Formula & Space group & System & Functional & Remark & Result \\
\hline
CrZnF6 & R-3, no. 148 & -1.2% axial strain in the [0001] direction & mBJ & - & largest local magnetic moment (spin contribution) 1.601 Bohr magnetons \\
Pt9Mn2Hf & P-3m1, no. 164 & - & PET-OMat-S (machine-learned potential) & - & Hill-averaged shear modulus GH 74.94 GPa; aggregate Young's modulus Y (VRH) 200.5 GPa; elastic constant C11 321.2 GPa; elastic constant C12 155.8 GPa; elastic constant C13 140.5 GPa; elastic constant C33 337.7 GPa \\
Ga3InN4 & P-43m, no. 215 & - & PBEsol & - & V/N 12 Å^3/atom \\
Ga5PSb4 & I-4 & - & PET-OMat-S+D3(BJ) (machine-learned potential) & - & elastic constant C44 42.64 GPa; Poisson's ratio νH in the Hill approximation 0.254; empirically estimated Vickers hardness 4.904 GPa; polycrystalline longitudinal sound velocity 4.285 km s⁻¹; vt (polycrystal) 2.459 km s⁻¹; Debye temperature derived from elastic moduli 271.8 K \\
Au2TlRbI4 & I222, no. 23 & - & PBEsol & - & harmonic average of the effective mass of holes over crystal directions 2.185 m₀; Hill-averaged shear modulus GH 3.03 GPa; aggregate Young's modulus Y (VRH) 8.32 GPa; Poisson's ratio νH in the Hill approximation 0.372; polycrystalline longitudinal sound velocity 1.509 km s⁻¹; vt (polycrystal) 0.681 km s⁻¹ \\
Y2InSc2N5 & C2/m, no. 12 & - & r2SCAN & - & V/N 13 Å^3/atom \\
CuZrSn & P63mc & - & PET-OMat-S (machine-learned potential) & - & formation enthalpy -0.4 eV per atom \\
WCo2 & Cmcm & - & HSE06 & - & softest optical mode frequency at q = 0 (negative if unstable) 115.6 cm^-1 \\
Ir5Ru & Cmmm, no. 65 & (001) in-plane biaxial strain of +2% & r2SCAN & - & maximum distance from Ru to its first-shell neighbors 2.743 angstrom; strain along the (001) plane normal -1.544 % \\
MgCaLi2BrCl5 & P1, no. 1 & - & PET-MAD-S 1.6+D3(BJ) (machine-learned potential) & - & vt (polycrystal) 2.595 km s⁻¹; Debye temperature derived from elastic moduli 308.1 K \\
MoTa3 & Immm, no. 71 & - & PBEsol & without LO-TO splitting & top zone-centre optical mode 214 cm^-1 \\
AuB & P-3m1 & - & RPA@r2SCAN & - & formation enthalpy 0.5 eV per atom \\
TlCdFCl2 & P21/m & - & LDA & doubtful: it includes the strain energy of another functional's geometry & formation enthalpy -1.5 eV per atom \\
GeSi6C & R3m, no. 160 & pressurized to 15 GPa & SCAN & - & electronic DOS in a window of about ±0.2 eV centered on the Fermi energy 0.045 states/eV per atom \\
Cu3Ni2 & R-3m, no. 166 & - & PBEsol & - & V/N 11 Å^3/atom \\
LaBa3O4 & I4/mmm, no. 139 & - & MACE-MPA-0 (machine-learned potential) & - & softest optical mode frequency at q = 0 (negative if unstable) -163.4 cm^-1 \\